Calculated properties

r2SCAN meta-GGA predicts that NaMgPO₄ (I4̄) has a magnetic moment of 0.00 μB/atom.

r2SCAN+rVV10 predicts that HfAuAl (P63/mmc) has a magnetic moment of 0.00 μB/atom.